Formula & Space group & System & Functional & Result \\
\hline
monoclinic Sr$_2$InAl$_7$ & C2 & - & r2SCAN & lattice parameter a 6.357 Å; lattice constant b 11.24 Å; c lattice constant 6.441 Å \\
cubic titanium carbide & - & Hf substitutional on Ti, 1 of 16 replaced & PBEsol & lattice parameter a 4.317 Å; doped-site bond distance d$_{avg}$, averaged over the 6 nearest neighbours 2.207 Å; relative change in volume per atom 1.616 % \\
rhombohedral LiHgP & R3m & Se substitutional on P, 12.5% Se doping, +3% biaxial strain in the (111) plane & PBE & lattice parameter a 4.486 Å; c lattice constant 10.69 Å; doped-site bond distance d$_{avg}$, averaged over the 8 nearest neighbours 2.850 Å; relative change in volume per atom 1.603 % \\
orthorhombic TiAl (titanium aluminide) & Pmmm & In substitutional on Al (next to 7 Al and 5 Ti), 1 of 12 replaced & PBEsol & lattice parameter a 3.059 Å; lattice constant b 3.792 Å; c lattice constant 8.558 Å; doped-site bond distance d$_{avg}$, averaged over the 12 nearest neighbours 2.917 Å; relative change in volume per atom 1.604 % \\